{"compound": "diamond cubic Si", "space_group": "Fd-3m, cubic", "system": "germanium-fluorine pair (Ge_Si–F_i), spin magnetic moments of 1 and 0 μB in charge states 0 and -1, respectively, metastable in charge state 0", "method": "HSE06", "remark": "one charge is never the lowest (negative U); the pair isn't bound at some charges; from an extrapolated curve; such barriers missed their lab check, and real ones can be far lower", "Marcus capture barrier (electron capture at charge 0) [eV]": 1.05, "classical capture barrier from the configuration-coordinate curves (hole capture at charge -1) [eV]": 0.02, "Marcus capture barrier (hole capture at charge -1) [eV]": 0.03}